[r2SCAN+rVV10] tetragonal Ta4PdS2 (I4/mmm): density = 12.98 g/cm³, energy above competing phases = 272 meV/atom, cohesive energy = 6.75 eV/atom, states at Fermi level = 0.96 per eV per atom
[r2SCAN+U] 4H-SrMnO3 (P63/mmc): density = 5.42 g/cm³, energy above competing phases = -41 meV/atom